Formula; Symmetry; Case; Functional; Remark; Result
NiCo2Ge3; C2/m, monoclinic; -; DFT-PBEsol; -; "DOS near EF (about ±0.2 eV) 0.597 states/eV per atom; GH 42.35 GPa; Young's modulus (Voigt–Reuss–Hill average) 115.9 GPa; polycrystalline Poisson's ratio ν (Hill average) 0.368; polycrystalline P-wave velocity 4.817 km s⁻¹; polycrystalline shear wave velocity 2.199 km s⁻¹"
BaMgO2; P4/nmm; -; SCAN0; -; computed band gap 5.17 eV
Cu2Pt; Fm-3m, cubic; on the lattice of PtAl2; HSE12s; -; computed band gap 0.00 eV
Mo2WTaP4; Pmm2, orthorhombic; -; DFT-r2SCAN; -; volume per atom 14.8 A^3/atom
NaScTe2; R3m, rhombohedral; -; SevenNet-0 (machine-learned potential); -; volume per atom 32.7 A^3/atom
RhNaSe2; P-3m1, trigonal; -; DFT-PBEsol; -; "elastic modulus C13 36.83 GPa; elastic modulus C33 72.33 GPa; elastic modulus C44 24.90 GPa; polycrystalline Poisson's ratio ν (Hill average) 0.283; polycrystalline P-wave velocity 4.147 km s⁻¹; polycrystalline shear wave velocity 2.280 km s⁻¹"
Al3Ga5N7As; P3m1, trigonal; -; DFT-PBEsol; without LO-TO splitting; maximum zone-center phonon frequency (no LO-TO splitting) 778 1/cm
Cu2Ti; Fd-3m, cubic; -; DFT (LDA); -; net spin moment 0.49 μB per atom
MgCdZn2Te4; Cm; -; DFT-PBEsol; -; "hole conductivity effective mass (directional harmonic mean) 0.225 m0; GH 17.19 GPa; Young's modulus (Voigt–Reuss–Hill average) 45.61 GPa; largest normal-mode wavenumber at the simulation cell's Brillouin-zone center 260.1 1/cm; polycrystalline Poisson's ratio ν (Hill average) 0.327; polycrystalline P-wave velocity 3.564 km s⁻¹"
MgCdHg3S5; R3m; -1.5% biaxial strain in the (10-10) plane; DFT-r2SCAN; -; "lattice parameter along the a axis 4.192 Å; c lattice constant 49.87 Å; crystallographic density Dx 5.999 g/cm3; mean nearest-neighbour distance 2.511 Å; shortest Mg–neighbor distance in the first coordination shell 2.436 Å; first-shell Mg bond distance (max.) 2.491 Å"
CaCsSb; P4/nmm, tetragonal; -; DFT-r2SCAN; -; "crystallographic density Dx 3.720 g/cm3; mean nearest-neighbour distance 3.445 Å; lattice parameter along the a axis 5.457 Å; c lattice constant 8.836 Å; average nearest-neighbor distance at the 4-coordinate Ca site 3.182 Å"
CdSiN2; I-42d, tetragonal; +1.2% biaxial strain in the (001) plane; DFT (LDA); -; εs 11.3